Simulation summary

* bare Mo(110) slab, surface Mo atom (bonded to 10 Mo, and to F of the adsorbate; level with the adsorbate-free surface's top heavy atom; one of 6 alike) beside reacted NF3 (split into N (on Mo) and 3 × F (on Mo)), coverage 0.89 per nm²: r²SCAN ΔSCF on r²SCAN+rVV10 geometries (remark: its lab check passed, but had no case like this; other products may be lower) molybdenum 3d5/2 electron binding energy below the Fermi level after calibration against a single experimental peak 227.83 eV, Mo 3d5/2 CLS relative to the substrate component -0.07 eV, Mo 3d5/2 BE shift from the substrate line (initial-state part only) 0.05 eV, ΔBE_final(Mo 3d5/2) vs. substrate peak -0.12 eV